BaSrGe (Pnma) by DFT-HSE06 → calculated smallest direct gap 0.34 eV, calculated E_g^SOC 0.34 eV, calculated direct gap E_g,dir with spin-orbit coupling included 0.34 eV
Ba₂Cd₂P₃ (C2/m) by DFT-HSE06 → calculated smallest direct gap 0.88 eV, calculated E_g^SOC 0.88 eV
NaTl2AgF6 (R3) by DFT-HSE06 → calculated smallest direct gap 3.72 eV, calculated E_g^SOC 3.45 eV, calculated direct gap E_g,dir with spin-orbit coupling included 3.59 eV
Zn₂Sn₂SbP₃ (C2) by DFT-HSE06 → calculated smallest direct gap 1.06 eV, calculated E_g^SOC 0.99 eV, calculated direct gap E_g,dir with spin-orbit coupling included 0.99 eV
K5CrO4F2 (Amm2) by DFT-HSE06 → calculated smallest direct gap 2.60 eV
Mg₃[BPO₄(OH)₃]₂·6H₂O (P-1) by DFT-HSE06 → calculated smallest direct gap 7.33 eV, calculated E_g^SOC 7.20 eV
NaTl₂VCl₆ (C2/m) by DFT-HSE06 → calculated smallest direct gap 3.00 eV, calculated E_g^SOC 2.86 eV
CsLiCuP (R3m) by DFT-HSE06 → calculated smallest direct gap 0.22 eV, calculated E_g^SOC 0.21 eV, calculated direct gap E_g,dir with spin-orbit coupling included 0.21 eV